Computed values

Within hybrid DFT (HSE06), an oxygen vacancy near the a-Al$_{2}$O$_{3}$/β-Ga$_{2}$O$_{3}$($\bar{2}$01) interface (interface 1, depth 3.7 Å into a-Al$_{2}$O$_{3}$, 3 aluminum neighbors) (remark: one site in one model; a metastable level; this method missed its lab check) is found to have a vertical level above valence band of β-Ga2O3 (charge 0 to +1) of 2.52 eV, an energy gained by relaxing the defect in charge state +1 from the geometry of charge state 0 of 1.57 eV and a mass-weighted displacement ΔQ between charge states +1 and 0 of 3.2 amu^½ Å.